When orthorhombic Ti2SiGe (Pmmm, #47) (+0.5% (001) biaxial strain) is calculated with rev-vdW-DF2, the density of states within about 0.2 eV of the Fermi energy is 0.598 states/eV per atom, the ΔE vs. the undeformed cell is 0.456 meV per atom and the ⟨σ∥⟩ (tension positive) is 0.853 GPa.